NbBr4 (C2/m, No. 12) (+3% (100) biaxial strain) was studied in r²SCAN+D3(BJ), where its calculated band gap equals 1.0 eV.
Within DFT (PBE), PbGe (P3m1, No. 156) (cell parameters taken from SnGe) is found to have a DOS within ~0.2 eV of EF of 0.307 states/eV per atom.
α-cristobalite SiO2 (strained +2.25% in shear between [001] and [100]) was studied in DFT-LDA, where its avg. NN distance rNN equals 1.612 angstrom, its smallest first-neighbour distance of silicon equals 1.610 angstrom and its maximum first-shell Si–neighbour separation r_max equals 1.618 angstrom.
Within SevenNet-0+D3(BJ) (machine-learned potential), In2GaAlO6 (P-6m2, No. 187) is found to have an E_f of -2.1 eV/atom.
Within DFT (PBE), La2ZnTi3O10 (I-4m2, No. 119) (+0.5% (001) biaxial strain) is found to have a perpendicular strain ε⊥ along the (001) normal of -0.735 %.
A sheet of CdTiCl6 (+2.4% biaxial strain in its plane) was studied in DFT (PBE), where its ionisation energy equals 8.0 eV.
InGaAl2N4 (P-6m2, No. 187) (under 2 GPa) was studied in DFT (PBEsol), where its orientationally averaged effective hole mass (harmonic average) equals 0.589 m₀.
PbZnSeTe (R3m) was studied in PBE+D3(BJ), where its average volume per atom equals 31 Å³/atom.
FeCo3 (Pmm2) (-1% biaxial strain in the (001) plane) was studied in DFT (PBEsol), where its DOS within ~0.2 eV of EF equals 1.177 states/eV per atom, its mean carrier speed at the Fermi energy equals 2.162 10⁵ m/s, its spin polarization ratio near the Fermi energy equals -33.20 %, its maximum spin magnetic moment on a single atom equals 2.269 μB, its total energy per atom referenced to zero strain equals 2.572 meV per atom and its average of the two in-plane principal stresses (tension taken as positive) equals -3.519 GPa.
Pt8GeSi3 (Pm, No. 6) was studied in r2SCAN meta-GGA, where its DOS within ~0.4 eV of EF equals 0.152 states/eV per atom.
Within DFT-LDA, ScB4N5 (R3m, No. 160) (cell parameters taken from AlB4N5) is found to have a calculated Eg^dir of 2.413 eV.
ZrSi (Fm-3m, No. 225) (cell parameters taken from ZrAs) was studied in DFT (PBE), where its DOS within ~0.2 eV of EF equals 0.259 states/eV per atom, its mean carrier speed at the Fermi energy equals 4.288 10⁵ m/s, its G_VRH equals 42.90 GPa, its Young's modulus (Voigt–Reuss–Hill average) equals 112.2 GPa, its elastic constant C11 equals 225.6 GPa and its elastic constant C12 equals 32.65 GPa.